W on Zn's site with added H near the interface of amorphous Al2O3 on amorphous InGaZn4O7, 2.7 Å into the amorphous InGaZn4O7 from interface 1 by r2SCAN (remark: one site in one model; includes a wider rearrangement of the stack; an unsure charge correction; not checked against measurements) → binding energy (positive if bound) relative to interstitial H 6.9 Å into the amorphous InGaZn$_4$O$_7$, Fermi level at the VBM of amorphous InGaZn$_4$O$_7$ -0.26 eV, binding energy of H relative to interstitial H at 6.9 Å into the amorphous InGaZn$_4$O$_7$, positive for bound, E$_F$ at the a-InGaZn$_4$O$_7$ midgap -0.26 eV, E$_b$(H) referenced to H interstitial 6.9 Å inside a-InGaZn$_4$O$_7$, bound > 0, E$_F$ = E$_C$ of a-InGaZn$_4$O$_7$ -0.26 eV